Computed values

* first transition state in the aqueous cleavage of the Si-N bond of Si(NHSiH3)3-NH2 (a cluster model of silicon nitride) by HF with H3O⁺, 3 further explicit waters, etchant at 1 mol/L, its parts already together, associative path; at this point: Si-F forms and 2 H transfers: B3LYP-D4/C-PCM Si–N(leaving group) distance 1.874 Å, absolute value of the imaginary frequency 128 1/cm, forming Si–F bond distance 2.438 Å, bond angle between the attacking and departing groups 174 deg
* melt-quenched amorphous InGaZnO4 (quench rate 270 K/ps), O atom (bonded to 2 In, 1 Ga and 1 Zn; 3.86 Å from the defect) at interstitial H (charge +1; as a hydroxyl; nearest metals Zn at 2.3 Å, In at 2.5 Å, Zn at 2.8 Å, In at 2.9 Å and Zn at 3.1 Å): r2SCAN (remark: not checked against measurements; a learned potential made the glass; without the cell's charged background, about 0.2 eV higher per unit of positive charge; with the core hole its sign may differ) initial-state chemical shift of the O 1s binding energy from its mean in the defect-free film 0.48 eV, initial-state contribution to the O 1s binding energy shift, referenced to the same atom with no defect present 0.13 eV
* methylated amorphous SiO2 with 2.8 Si-CH3/nm² and 1.4 OH/nm² (model of SiOCH), reaction butanal → C4H8O(CH3)* (in which the surface's Si-C bond parts, with what it took from the surface in brackets), 1.45 nm² surface unit cell: ωB97M-V//r2SCAN+rVV10 (remark: not checked against measurements; one patch of a glass that a learned potential made; the slab may have a lower form) reaction energy to the adsorbed products, relative to the separated reactants -1.72 eV
* gas-phase reaction MoOF2 → MoF2 + O: a collision-limit estimate on CCSD(T)//PBE0-D3(BJ) with Lindemann falloff (remark: not checked against measurements) log10(k_max / s⁻¹) at 300 °C in 100 Pa N2, with k_max an upper bound on the rate constant -45.6
* gas-phase reaction RuH2(CO)4 → RuH2(CO)3 + CO: a collision-limit estimate on CCSD(T)//PBE0-D3(BJ) (remark: not checked against measurements) log10(k∞,max/s⁻¹) at 200 °C 1.6, log10(k∞,max/s⁻¹) at 300 °C 4.5, log10(k∞,max/s⁻¹) at 400 °C 6.5
* gaseous SiCl2(NH2)2, name: diaminodichlorosilane: ωB97M-V without VV10//ωB97X-D3(BJ) dipole moment μ 2.29 D
* electron-impact polar dissociation of In(NH2) gas to NH2⁻ + In⁺: ωB97M-V//ωB97X-D3(BJ) (remark: not checked against measurements) 0 K thermochemical threshold energy 8.13 eV
* dissociative electron attachment to gas-phase SiH2(AsH3) producing SiH2⁻ and AsH3: B2GP-PLYP-D3(BJ)//ωB97X-D3(BJ) (remark: not checked against measurements) 0 K thermochemical threshold energy -0.20 eV
* amorphous oxide of In and Ga in the atomic ratio 2:1, O atom (neighbours Ga at 1.90 Å (which has 4 O), In at 2.04 Å (4 O), In at 2.21 Å (6 O), In at 2.48 Å (6 O); 3.36 Å from the defect) at an O vacancy (charge +1; the missing O was bonded to 3 In and 1 Ga; nearest metals In at 1.9 Å, In at 2.1 Å, Ga at 2.2 Å, In at 2.7 Å and Ga at 3.3 Å): HSE06 on r2SCAN geometries (remark: a learned potential made the glass; this form is never the stable one in HSE06) s-orbital spin population in the atom's PAW sphere 0.005 electrons, on-site p spin magnetisation within the PAW radius 0.049 electrons
* a single Mo adatom on Ir(110): RPBE (remark: the same calculation in r2SCAN+rVV10 missed its lab check on barriers) hopping barrier along the easiest diffusion direction 0.786 eV, activation energy for surface diffusion by hopping, second-lowest-barrier direction 1.552 eV, Ea for exchange with a surface atom 0.811 eV
* amorphous HfO2 with 6.7 OH per nm², surface O atom (bonded to 4 Hf; 3.5 Å below the surface's top heavy atom): r2SCAN ΔSCF on r2SCAN+rVV10 geometries (remark: its lab check passed, but had no case like this; one small patch, and a learned potential made the glass) binding energy Eb of the oxygen 1s level with respect to the vacuum level on a scale anchored to one measured peak 533.94 eV, O 1s CLS relative to the substrate component -0.41 eV, initial-state O 1s chemical shift referenced to the substrate signal -0.42 eV, final-state (screening) contribution to the O 1s binding energy shift from the substrate line 0.01 eV
* gas-phase dissociative ionization e⁻ + PtMe3(OH) → PtMe2(OH) + CH3⁺ + 2 e⁻: B2GP-PLYP-D3(BJ)//ωB97X-D3(BJ) (remark: not checked against measurements) 0 K thermochemical threshold energy 11.97 eV